DFT results

formula	symmetry	system	method	result
tetragonal AgSb3	P4/mmm, #123	-	a learned potential, harmonic, on a structure that the potential relaxed and DFT didn't	frequency of the softest zone-centre optic mode with a machine-learning interatomic potential (negative when imaginary) 2 1/cm; MLIP highest zone-center phonon frequency without the non-analytical correction 101 1/cm; phonon ω_min over cell-doubling q (ML potential, < 0 if imaginary) -107 1/cm; wavenumber of the largest imaginary mode from a machine-learned force field (written as negative, 0 if absent) -107 1/cm; highest phonon frequency from a machine-learned interatomic potential 146 1/cm
monoclinic KNaO12V2W2	Pc, #7	-	a learned potential, harmonic, on a structure that the potential relaxed and DFT didn't	frequency of the softest zone-centre optic mode with a machine-learning interatomic potential (negative when imaginary) -15 1/cm; MLIP highest zone-center phonon frequency without the non-analytical correction 995 1/cm; phonon ω_min over cell-doubling q (ML potential, < 0 if imaginary) 17 1/cm; highest phonon frequency from a machine-learned interatomic potential 1025 1/cm
triclinic aluminum titanate	P-1, #2	-	a learned potential, harmonic, on a structure that the potential relaxed and DFT didn't	frequency of the softest zone-centre optic mode with a machine-learning interatomic potential (negative when imaginary) 120 1/cm; MLIP highest zone-center phonon frequency without the non-analytical correction 892 1/cm; phonon ω_min over cell-doubling q (ML potential, < 0 if imaginary) 80 1/cm; highest phonon frequency from a machine-learned interatomic potential 1000 1/cm; first moment of the normalised phonon DOS from a machine-learned potential 469 1/cm; zero-point vibrational energy (ZPVE) from a machine-learning interatomic potential 87.2 meV/atom
Cu4AgBe3	P4/mmm	-	a learned potential, harmonic, on a structure that the potential relaxed and DFT didn't	frequency of the softest zone-centre optic mode with a machine-learning interatomic potential (negative when imaginary) 86 1/cm; MLIP highest zone-center phonon frequency without the non-analytical correction 446 1/cm; phonon ω_min over cell-doubling q (ML potential, < 0 if imaginary) 49 1/cm; wavenumber of the largest imaginary mode from a machine-learned force field (written as negative, 0 if absent) 0 1/cm; highest phonon frequency from a machine-learned interatomic potential 456 1/cm; first moment of the normalised phonon DOS from a machine-learned potential 249 1/cm
monoclinic F5Hg2K	P21/c, #14	element: F	PET-MAD, harmonic, on a structure that the potential relaxed and DFT didn't	frequency of the softest zone-centre optic mode with a machine-learning interatomic potential (negative when imaginary) 43 1/cm; MLIP highest zone-center phonon frequency without the non-analytical correction 374 1/cm; phonon ω_min over cell-doubling q (ML potential, < 0 if imaginary) 25 1/cm; wavenumber of the largest imaginary mode from a machine-learned force field (written as negative, 0 if absent) 0 1/cm; highest phonon frequency from a machine-learned interatomic potential 381 1/cm; first moment of the normalised phonon DOS from a machine-learned potential 179 1/cm
hexagonal Mg9Y	P-6m2, #187	element: Y	a learned potential, harmonic, on a structure that the potential relaxed and DFT didn't	frequency of the softest zone-centre optic mode with a machine-learning interatomic potential (negative when imaginary) 37 1/cm; MLIP highest zone-center phonon frequency without the non-analytical correction 249 1/cm; phonon ω_min over cell-doubling q (ML potential, < 0 if imaginary) 17 1/cm; wavenumber of the largest imaginary mode from a machine-learned force field (written as negative, 0 if absent) 0 1/cm; highest phonon frequency from a machine-learned interatomic potential 249 1/cm; first moment of the normalised phonon DOS from a machine-learned potential 158 1/cm
orthorhombic B4CN2	Imma, #74	-	a learned potential, harmonic, on a structure that the potential relaxed and DFT didn't	frequency of the softest zone-centre optic mode with a machine-learning interatomic potential (negative when imaginary) 216 1/cm; MLIP highest zone-center phonon frequency without the non-analytical correction 1279 1/cm; phonon ω_min over cell-doubling q (ML potential, < 0 if imaginary) 119 1/cm; wavenumber of the largest imaginary mode from a machine-learned force field (written as negative, 0 if absent) 0 1/cm; highest phonon frequency from a machine-learned interatomic potential 1279 1/cm; first moment of the normalised phonon DOS from a machine-learned potential 783 1/cm
La4CeGd4Cu4ZrTi2O24	P-1	-	a learned potential, harmonic, on a structure that the potential relaxed and DFT didn't	frequency of the softest zone-centre optic mode with a machine-learning interatomic potential (negative when imaginary) -172 1/cm; MLIP highest zone-center phonon frequency without the non-analytical correction 795 1/cm; phonon ω_min over cell-doubling q (ML potential, < 0 if imaginary) -172 1/cm; wavenumber of the largest imaginary mode from a machine-learned force field (written as negative, 0 if absent) -172 1/cm; highest phonon frequency from a machine-learned interatomic potential 809 1/cm
Mg3B4O	P-3m1	-	a learned potential, harmonic, on a structure that the potential relaxed and DFT didn't	frequency of the softest zone-centre optic mode with a machine-learning interatomic potential (negative when imaginary) -131 1/cm; MLIP highest zone-center phonon frequency without the non-analytical correction 725 1/cm; phonon ω_min over cell-doubling q (ML potential, < 0 if imaginary) -128 1/cm; wavenumber of the largest imaginary mode from a machine-learned force field (written as negative, 0 if absent) -131 1/cm; highest phonon frequency from a machine-learned interatomic potential 910 1/cm
tetragonal B10Cl3NaO18Sr4	P42nm, #102	-	a learned potential, harmonic, on a structure that the potential relaxed and DFT didn't	frequency of the softest zone-centre optic mode with a machine-learning interatomic potential (negative when imaginary) -33 1/cm; MLIP highest zone-center phonon frequency without the non-analytical correction 1507 1/cm; phonon ω_min over cell-doubling q (ML potential, < 0 if imaginary) -29 1/cm; wavenumber of the largest imaginary mode from a machine-learned force field (written as negative, 0 if absent) -33 1/cm; highest phonon frequency from a machine-learned interatomic potential 1511 1/cm
triclinic H4O3Zn	P1, #1	-	a learned potential, harmonic, on a structure that the potential relaxed and DFT didn't	frequency of the softest zone-centre optic mode with a machine-learning interatomic potential (negative when imaginary) 59 1/cm; MLIP highest zone-center phonon frequency without the non-analytical correction 3813 1/cm; phonon ω_min over cell-doubling q (ML potential, < 0 if imaginary) 34 1/cm; highest phonon frequency from a machine-learned interatomic potential 3816 1/cm; first moment of the normalised phonon DOS from a machine-learned potential 1034 1/cm; upper-to-lower edge frequency ratio of the lowest phonon band gap (machine-learning potential, 1 if no gap) 1.08
MnAlTaO5	P-1	-	a learned potential, harmonic, on a structure that the potential relaxed and DFT didn't	frequency of the softest zone-centre optic mode with a machine-learning interatomic potential (negative when imaginary) 54 1/cm; MLIP highest zone-center phonon frequency without the non-analytical correction 966 1/cm; phonon ω_min over cell-doubling q (ML potential, < 0 if imaginary) 24 1/cm; wavenumber of the largest imaginary mode from a machine-learned force field (written as negative, 0 if absent) 0 1/cm; highest phonon frequency from a machine-learned interatomic potential 993 1/cm; first moment of the normalised phonon DOS from a machine-learned potential 392 1/cm
rhombohedral BiLi2S4Sb	R-3m, #166	-	a learned potential, harmonic, on a structure that the potential relaxed and DFT didn't	frequency of the softest zone-centre optic mode with a machine-learning interatomic potential (negative when imaginary) -84 1/cm; MLIP highest zone-center phonon frequency without the non-analytical correction 340 1/cm; phonon ω_min over cell-doubling q (ML potential, < 0 if imaginary) -87 1/cm; wavenumber of the largest imaginary mode from a machine-learned force field (written as negative, 0 if absent) -87 1/cm; highest phonon frequency from a machine-learned interatomic potential 340 1/cm
Pb7Sb2F20	C2/m	-	a learned potential, harmonic, on a structure that the potential relaxed and DFT didn't	frequency of the softest zone-centre optic mode with a machine-learning interatomic potential (negative when imaginary) -18 1/cm; MLIP highest zone-center phonon frequency without the non-analytical correction 574 1/cm; phonon ω_min over cell-doubling q (ML potential, < 0 if imaginary) -46 1/cm; wavenumber of the largest imaginary mode from a machine-learned force field (written as negative, 0 if absent) -46 1/cm; highest phonon frequency from a machine-learned interatomic potential 608 1/cm
tetragonal BBe2F12Na5	I41/acd, #142	element: Na	a learned potential, harmonic, on a structure that the potential relaxed and DFT didn't	frequency of the softest zone-centre optic mode with a machine-learning interatomic potential (negative when imaginary) 58 1/cm; MLIP highest zone-center phonon frequency without the non-analytical correction 1148 1/cm; phonon ω_min over cell-doubling q (ML potential, < 0 if imaginary) 52 1/cm; wavenumber of the largest imaginary mode from a machine-learned force field (written as negative, 0 if absent) 0 1/cm; highest phonon frequency from a machine-learned interatomic potential 1159 1/cm; first moment of the normalised phonon DOS from a machine-learned potential 360 1/cm
MgSnTe2	R-3m	-	a learned potential, harmonic, on a structure that the potential relaxed and DFT didn't	frequency of the softest zone-centre optic mode with a machine-learning interatomic potential (negative when imaginary) 57 1/cm; MLIP highest zone-center phonon frequency without the non-analytical correction 196 1/cm; phonon ω_min over cell-doubling q (ML potential, < 0 if imaginary) 37 1/cm; wavenumber of the largest imaginary mode from a machine-learned force field (written as negative, 0 if absent) 0 1/cm; highest phonon frequency from a machine-learned interatomic potential 234 1/cm; first moment of the normalised phonon DOS from a machine-learned potential 104 1/cm